Within N12, Cu2SnSiP4 [Fmm2] (remark: doubtful: it includes the strain energy of another functional's geometry) is found to have an energy difference ΔE with respect to the I-4 ordered configuration of -9.956 meV atom⁻¹.